DFT results

Crystal  Symmetry  Case  Method  Remark  Result
Sc$_{2}$Au$_{2}$Zn  P4/mbm, tetragonal  -  r²SCAN  -  absolute value of eQV_zz/h at the gold nucleus 266 MHz; Au NQR frequency ν$_{NQR}$ (highest line) 138 MHz
VCu5Zn4  P4/mmm  -  r²SCAN + spin-orbit coupling  -  orbital moment per V atom (M ∥ c) -0.013 μ_B
Mn2Ir  Pnma  -  r²SCAN  -  ΔE$_{hull}$ 58 meV per atom
KF$_{5}$  P-1, triclinic  -  r²SCAN  -  m$_{e}$* 3.90 m_e
Cu2InAlTe4  I-42m  neutral Al vacancy, Al-rich  r²SCAN+rVV10  ends as Cu on Al's site, 4.3 Å from a vacancy of Cu  defect formation enthalpy ΔH$_{f}$ 1.72 eV
Na$_{2}$LiNpS$_{4}$  P2/m, monoclinic  -  r²SCAN shifted to the HSE06 gap  -  α at 589 nm (direct transitions only) 11 per μm
Ca$_{4}$PdAu$_{2}$  R-3m, rhombohedral  -  r²SCAN  -  absolute value of eQV_zz/h at the gold nucleus 69.2 MHz; Au NQR frequency ν$_{NQR}$ (highest line) 34.6 MHz
Ce$_{2}$VCdAs$_{2}$O$_{2}$  P-4m2, tetragonal  -  r²SCAN  -  O 2p partial density of states at the Fermi level per eV per O atom 0.029
Hf$_{2}$ZrPt  P4/mmm, tetragonal  -  r²SCAN  -  V$_{zz}$(Pt) -21.3 ×10²¹ V/m²; Pt quadrupolar asymmetry parameter η$_{Q}$ 0.00
TiMnCo2Pt2Al2  P-4m2  -  r²SCAN + spin-orbit coupling  -  orbital moment per Ti atom (M ∥ c) -0.027 μ_B; orbital moment per Mn atom (M ∥ c) 0.031 μ_B; orbital moment per Pt atom (M ∥ c) 0.029 μ_B; orbital moment μ$_{L}$ of Ti for spins parallel to the a axis -0.052 μ_B; orbital moment μ$_{L}$ of Mn for spins parallel to the a axis 0.037 μ_B
SrMnF6  R-3m  -  r²SCAN + spin-orbit coupling  -  orbital moment per Mn atom (M ∥ c) -0.015 μ_B; orbital moment μ$_{L}$ of Mn for spins parallel to the a axis -0.016 μ_B
MgCo$_{2}$In$_{5}$  P4$_{2}$/m, tetragonal  -  r²SCAN  -  D$_{sw}$ 851 meV Å²; exchange stiffness 2.1 pJ/m